Computed values

hydroxylated monoclinic HfO2(-111), with 2.3 terminal OH and 2.3 bridging OH per nm², W atom (in C5O5W; bonded to 5 C, and to O of the surface) of the adsorbed product of the step W(CO)6 → W(CO)5* + CO, coverage 0.76 per nm²
functional: r²SCAN on r²SCAN+rVV10 geometries
remark: the product may have lower forms
Bader charge of W (ground state): 1.63 e
Bader charge of W (with the core hole, counting its charge): 1.38 e
adsorbate's gain of Bader electrons with the core hole (which overstates the charge transfer): 0.18

clean W(110) surface, surface W atom (bonded to H and 10 W, and to C and Ga of the adsorbate; 0.1 Å above the adsorbate-free surface's top heavy atom; one of 2 alike) beside intact adsorbed GaMe3, coverage 0.88 per nm²
functional: r²SCAN on r²SCAN+rVV10 geometries
remark: at best metastable, as a reacted form is lower
Bader charge of W (ground state): 0.17 e
Bader charge of W (with the core hole, counting its charge): -0.42 e
range of the initial-state W 4f7/2 shifts over the like atoms (highest less lowest): 0.06 eV